Simulation summary

Au_4 cluster on the clean InP(110) surface, lowest-energy 3D or upright configuration by r²SCAN+rVV10 => min. d(Au–Au), intracluster 2.58 Å, d_min(P_surf) 2.26 Å, Bader net charge on the supported cluster (positive = electron-deficient) -0.67 e, net Hirshfeld spin moment of the cluster 0.0 μ_B, adhesion energy of the cluster to the support, without cluster relaxation energy (positive = attractive) 5.46 eV